Compound	Space group	Functional	Formation energy [eV/atom]
bct In	-	r2SCAN	0.00
Cs2PdSe2	P21/m	r2SCAN+rVV10	-0.99
WSc4Lu2N8	C2/m	LDA	-1.87
HfBaN2	Pna2_1	r2SCAN	-1.54